V₃W₃N₄ (P4mm), (110) surface plane, 6.1-Å-thick slab | MS-B86bl (remark: doubtful: it includes the strain energy of another functional's geometry) | surface energy per unit area 1.79 J/m^2
Zr5GaSn3 (P63/mcm), Ta substituting for Zr (8-fold site), 1 in 20 | r2SCAN+SOC | density of states within about 0.4 eV of the Fermi energy 0.567 states/eV per atom